DFT results

LaTa2Ru3 (P4/mmm), neutral Ru-on-Ta antisite, 24-atom cell, from the pure elements / PET-OMAD-S (machine-learned potential) / defect formation enthalpy ΔHf 2.3 eV
ordered AlP0.5As0.5 (#166), neutral arsenic-on-aluminum antisite (AsAl) (next to 6 As), 32-atom supercell, referenced to the pure elements / rMS-RPBEl (remark: doubtful: it includes the strain energy of another functional's geometry) / defect formation enthalpy ΔHf 0.8 eV
RuCo2AlC (#123), neutral vacancy on the carbon sublattice (VC), 30-atom supercell, referenced to the pure elements / DFT (PBEsol) / defect formation enthalpy ΔHf 0.3 eV
monoclinic caesium tetraiodocadmate (#11), neutral vacancy on the iodine sublattice (VI) (3-fold site), 28-atom supercell, referenced to the pure elements / DFT (r2SCAN) / defect formation enthalpy ΔHf 2.8 eV
CsMg2Zn2As3 (#115), neutral vacancy on the cesium sublattice (VCs), 32-atom supercell, referenced to the pure elements / DFT (PBEsol) / defect formation enthalpy ΔHf 2.7 eV
HfMoCr4 (#216), neutral vacancy on the molybdenum sublattice (VMo), 24-atom supercell, referenced to the pure elements / AM05 (remark: doubtful: it includes the strain energy of another functional's geometry) / defect formation enthalpy ΔHf 4.6 eV
CrNbCN (#123), neutral chromium-on-niobium antisite (CrNb), 32-atom supercell, referenced to the pure elements / DFT (r2SCAN) (remark: doubtful: it includes the strain energy of another functional's geometry) / defect formation enthalpy ΔHf 1.2 eV
Ga4AlP4As (I-4m2), neutral Al-on-P antisite (next to 2 Al and 2 Ga), 50-atom cell, from the pure elements / hybrid DFT (HSE06) (remark: doubtful: it includes the strain energy of another functional's geometry) / defect formation enthalpy ΔHf 4.1 eV